Computed values

Task: estimate the r2SCAN result for Ga5Cu2Mg5 (C2/m, monoclinic).
Answer: permittivity at 633 nm (ε1) -17 and permittivity at 633 nm (ε2) 23

Q: What does r2SCAN give for Rh2HfMg (Fm-3m, cubic)?
A: The permittivity at 633 nm (ε1) is -6.8 and the permittivity at 633 nm (ε2) is 8.7.

Task: estimate the r2SCAN result for ZnLa5 (P4/mmm, tetragonal).
Answer: permittivity at 633 nm (ε1) -8.5 and permittivity at 633 nm (ε2) 22

Task: estimate the r2SCAN result for CrW4V (P4/mmm, tetragonal).
Answer: permittivity at 633 nm (ε1) 2.0 and permittivity at 633 nm (ε2) 28